Calculated properties

formula & space group & system & theory & total energy per atom referenced to zero strain [meV/atom] & shear stress τ [GPa] \\
\hline
hcp Ag & P63/mmc & +2.25% shear strain between [11-20] and [0001] & PET-OMAD-S (machine-learned potential) & 0.979 & 0.779 \\